{"formula": "amorphous SiO2 with 4.1 OH/nm²", "case": "reaction [C4H9O3P]H* + Hf(OtBu)4 → [C4H9O3P]Hf(OtBu)3* + tBuOH (Hf(OtBu)4 = tetrakis(tert-butoxo)hafnium) at a full inhibitor layer of butylphosphonic acid (bound by BuPO3H2 + OH* → PC4H10O3* + H2O; 3.4 per nm²), less one molecule per cell,, cell footprint 1.45 nm²", "xc": "ωB97M-V//r2SCAN+rVV10", "remark": "not checked against measurements; a chelated product may be lower; one patch of a glass that a learned potential made; the slab has a lower form", "reaction energy (from the separated reactants to the adsorbed products) [eV]": -2.58, "reaction energy (from the separated reactants to the separated products) [eV]": -1.58}